DFT results

1. O-modified TiN(100) (N → 2 O, 5.6 per nm²), initially bare, recoil ejection of TiO from the surface, kick along the outward normal to the group TiO as a whole with ligands that it shared with its neighbours, which has 3 Ti-N, 2 Ti-O and 1 O-Ti bonds to the surface and whose Ti lies 1.77 Å below the highest atom, 0.71 nm² cell at 0 K, one trajectory after a recoil of 13.95 eV: r2SCAN molecular dynamics local moment μ(TiO) (within atomic spheres, t = 8.33 fs) 0.00 Bohr magnetons, local moment μ(TiO) (within atomic spheres, t = 17.35 fs) 0.79 Bohr magnetons, local moment μ(TiO) (within atomic spheres, t = 27.28 fs) 1.09 Bohr magnetons, local moment μ(TiO) (within atomic spheres, t = 38.16 fs) 1.23 Bohr magnetons, local moment μ(TiO) (within atomic spheres, t = 49.65 fs) 1.20 Bohr magnetons, local moment μ(TiO) (within atomic spheres, t = 62.89 fs) 1.22 Bohr magnetons